Computed values

ordered CuIn0.5Al0.5Se2 (I-4), (1 1 0) face by r²SCAN → semilocal IP 5.21 eV, semi-local DFT electron affinity (EA) 4.39 eV
Ruddlesden-Popper Ba2SnO4 (I4/mmm), (001) surface by r²SCAN → semilocal IP 4.02 eV, semi-local DFT electron affinity (EA) 0.57 eV
ordered Hg0.2Cd0.8S (I-4), (3 1 2) face by r2SCAN+rVV10 → semilocal IP 6.09 eV, semi-local DFT electron affinity (EA) 4.91 eV
chalcopyrite MgSnAs2, (1 1 0) face, against: GaAs by r2SCAN+rVV10 → semilocal IP 5.35 eV, semi-local DFT electron affinity (EA) 4.45 eV
CuInSeS (Cc), (110) surface by r²SCAN → semilocal IP 5.17 eV, semi-local DFT electron affinity (EA) 4.89 eV
Cu2CdSnTe4 (I-42m), (1 1 0) face, against: Si by r2SCAN+rVV10 → semilocal IP 5.16 eV, semi-local DFT electron affinity (EA) 4.98 eV
orthorhombic NdCrO3, (1 0 0) face, atoms: as cut, against: GaAs by r2SCAN+U+rVV10 (remark: 4f levels left out) → semilocal IP 6.45 eV, semi-local DFT electron affinity (EA) 3.49 eV, conduction band offset relative to GaAs (semilocal DFT) 0.60 eV, hole injection barrier from GaAs without a hybrid functional 1.32 eV, limiting barrier height for carriers from GaAs without a hybrid functional 0.60 eV
KNdCdTe3 (Cmcm), (1 0 0) face, against: water by r2SCAN+rVV10 (remark: a learned potential puts a cut that couldn't be used 0.06 J/m² lower; 4f levels left out) → semilocal IP 4.71 eV, semi-local DFT electron affinity (EA) 3.18 eV